DFT results

1. Ba10CaLa (I4/mmm, No. 139): DFT (PBEsol) lowest ω_opt(Γ) (< 0 if imaginary) 28.36 cm-1
2. K4Cu4SeS3 (Imm2, No. 44): HSE06 hybrid DFT largest normal-mode wavenumber at the simulation cell's Brillouin-zone center 300.7 cm-1, mixing enthalpy with respect to P63/mmc KCuSe and P63/mmc KCuS 3.900 meV atom⁻¹
3. Sc2SbTe (P4/mmm, No. 123): LDA+SOC (remark: doubtful: it includes the strain energy of another functional's geometry) formation energy per atom -1.11 eV/atom
4. HfTe2 (hafnium(IV) telluride) (P63mc, No. 186): LAK calculated band gap 0.00 eV
5. Sn2CGe (P63mc): PET-MAD-S 1.6 (machine-learned potential) bulk elastic modulus 72 GPa
6. Ta3Mo5 (C2, No. 5): EAM (force field) isotropic shear modulus μ (Hill approximation) 99.54 GPa, Hill Young's modulus EH 261.8 GPa, Poisson's ratio from the Hill-averaged bulk and shear moduli 0.315, longitudinal wave velocity of the polycrystalline aggregate 5.340 km/s, transverse wave speed cT in a polycrystalline solid 2.774 km/s, Debye characteristic temperature from elastic data 363.7 K
7. CsRbHCl (R3m), +0.8% biaxial strain in the (0001) plane: DFT (PBEsol) lowest ω_opt(Γ) (< 0 if imaginary) 49.86 cm-1
8. Mg2HfO4 (C2/m, No. 12): RPA@r2SCAN formation energy per atom -3.28 eV/atom
9. Ag2CdSnBr6 (R3, No. 146): r2SCAN meta-GGA mean atomic volume 29.5 A^3/atom
10. TaTiN (P31m, No. 157): DFT (PBEsol) second-order elastic constant C33 448.0 GPa, second-order elastic constant C44 140.3 GPa, Poisson's ratio from the Hill-averaged bulk and shear moduli 0.276, longitudinal wave velocity of the polycrystalline aggregate 6.411 km/s, transverse wave speed cT in a polycrystalline solid 3.567 km/s, Debye characteristic temperature from elastic data 509.8 K
11. NiGaO3 (P63/mmc, No. 194), +1% biaxial strain in the (11-20) plane, other dimensions held: HSEsol largest atomic spin magnetic moment 1.025 μ_B, E(ε) − E(0) -39.03 meV atom⁻¹, average in-plane stress (σxx + σyy)/2 (tensile > 0) 1.353 GPa
12. GaAl3P3Sb (Cm, No. 8), at 1 GPa: r2SCAN+D3(BJ) calculated minimum direct energy gap 0.698 eV
13. HfZrAg (P4/nmm): MACE-MPA-0 (machine-learned potential) lowest ω_opt(Γ) (< 0 if imaginary) 62.43 cm-1
14. TaSnSe2 (P-6m2, No. 187): PET-MAD-S 1.6 (machine-learned potential) (remark: without LO-TO splitting) top zone-centre optical mode 258 cm-1
15. In3Ga2AsSb4 (R3m, No. 160): PET-OMAD-S (machine-learned potential) (remark: without LO-TO splitting) top zone-centre optical mode 236 cm-1
16. NiAs-type RhBi (P63/mmc, No. 194): HISS calculated band gap 0.00 eV [lab value: band gap = 0 eV (B8_1, a metal, no gap)]